Computed values

1. Cl6 Cs2 Th1 in Fm-3m, no. 225: HSE calculated VBM–CBM gap 6.49 eV